[ωB97M-V//ωB97X-D3(BJ)] gas-phase abstraction step Al(CH3CH(CH3)O)(CH3)2 + F → Al(CH3C(CH3)O)(CH3)2 + HF (remark: this method missed its lab check on activation energies; the saddle lies below the separated products): enthalpy barrier at 298 K with respect to the free reactants on the doublet potential energy surface = -240.2 kJ/mol
[PW6B95-D3(BJ)//ωB97X-D3(BJ)] reaction of HfF4 with PH3 to form Hf(PH2)F3 and HF in the gas phase (remark: the same calculation in ωB97M-V missed its lab check on activation energies; the saddle lies below the separated products): activation enthalpy at 298 K relative to the separated reactants on the singlet surface = 137.0 kJ/mol
[PBE0-D3(BJ)//ωB97X-D3(BJ)] the gas-phase ligand exchange RuOF4 + AlH(CH3)2 → RuH(O)F3 + Al(CH3)2F (remark: not checked against measurements; a far lower saddle may exist): activation enthalpy at 298 K relative to the separated reactants on the singlet surface = -39.4 kJ/mol
[CCSD(T)//ωB97X-D3(BJ)] gas-phase ligand-exchange reaction GeH2Cl2 + BH3 → GeH3Cl + BH2Cl (remark: not checked against measurements; its basis overbinds saddles with such heavy atoms, so the barrier is probably too low): activation enthalpy at 298 K relative to the separated reactants on the singlet surface = 40.0 kJ/mol
[ωB97M-V//ωB97X-D3(BJ)] reaction of InH2(CH3) with H2 to form InH3 and CH4 in the gas phase (remark: this method missed its lab check on activation energies): activation enthalpy at 298 K relative to the separated reactants on the singlet surface = 143.9 kJ/mol
[r2SCAN-D4//ωB97X-D3(BJ)] reaction of W(NH2)3Br2 with NH3 to form W(NH2)4Br and HBr in the gas phase (remark: the same calculation in ωB97M-V missed its lab check on activation energies; the saddle lies below the separated products; strong spin-orbit coupling is left out): enthalpy barrier at 298 K with respect to the free reactants on the doublet potential energy surface = 27.9 kJ/mol
[PBE0-D3(BJ)//ωB97X-D3(BJ)] gas-phase ligand-exchange reaction AlH2F + SiH4 → AlH3 + SiH3F (remark: not checked against measurements; the saddle lies below the separated products): activation enthalpy at 298 K relative to the separated reactants on the singlet surface = 44.2 kJ/mol
[PBE0-D3(BJ)//ωB97X-D3(BJ)] oxygen atom transfer between RhCl(PF3)2 and N2O to give RhOCl(PF3)2 and N2 in the gas phase (remark: the same calculation in ωB97M-V missed its lab check on activation energies; spin-contaminated; a lower saddle may exist; a far lower saddle may exist): activation enthalpy at 298 K relative to the separated reactants on the singlet surface = 149.5 kJ/mol
[ωB97M-V//ωB97X-D3(BJ)] reaction of MoO2(NH2)Br with NH3 to form MoO2(NH2)2 and HBr in the gas phase (remark: this method missed its lab check on activation energies; the saddle lies below the separated products): activation enthalpy at 298 K relative to the separated reactants on the singlet surface = 53.3 kJ/mol
[PW6B95-D3(BJ)//ωB97X-D3(BJ)] the gas-phase oxidative addition TaHCp2 + CH3OH → TaH2(CH3O)Cp2 (remark: the same calculation in ωB97M-V missed its lab check on activation energies; strong spin-orbit coupling is left out): activation enthalpy at 298 K relative to the separated reactants on the singlet surface = -11.0 kJ/mol
[r2SCAN-D4//ωB97X-D3(BJ)] protonolysis reaction Ga(CH3)3 + HN(CH3)2 → Ga(N(CH3)2)(CH3)2 + CH4 in the gas phase (remark: the same calculation in ωB97M-V missed its lab check on activation energies): activation enthalpy at 298 K relative to the separated reactants on the singlet surface = 33.8 kJ/mol
[ωB97M-V//ωB97X-D3(BJ)] reaction of MoO(CH3O)3Cl with CH3OH to form MoO(CH3O)4 and HCl in the gas phase (remark: this method missed its lab check on activation energies; the saddle lies below the separated products): activation enthalpy at 298 K relative to the separated reactants on the singlet surface = 0.3 kJ/mol
[PBE0-D3(BJ)//ωB97X-D3(BJ)] the gas-phase oxygen transfer RuCl4 + N2O → RuOCl4 + N2 (remark: the same calculation in ωB97M-V missed its lab check on activation energies; a ground state's spin is unsure; spin-contaminated; a far lower saddle may exist): activation enthalpy at 298 K relative to the separated reactants on the singlet surface = 157.7 kJ/mol
[PW6B95-D3(BJ)//ωB97X-D3(BJ)] the gas-phase addition MoO2Br2 + HCOOH → MoO(HCOO)(OH)Br2 (remark: not checked against measurements): activation enthalpy at 298 K relative to the separated reactants on the singlet surface = 12.6 kJ/mol
[PBE0-D3(BJ)//ωB97X-D3(BJ)] the gas-phase protolysis PtHCl(CO)2 + H2 → PtH2(CO)2 + HCl (remark: the same calculation in ωB97M-V missed its lab check on activation energies): activation enthalpy at 298 K relative to the separated reactants on the singlet surface = 113.9 kJ/mol
[ωB97M-V//ωB97X-D3(BJ)] gas-phase ligand-exchange reaction CuI + SiCl4 → CuCl + SiCl3I (remark: not checked against measurements; the saddle lies below the separated products): activation enthalpy at 298 K relative to the separated reactants on the singlet surface = 58.5 kJ/mol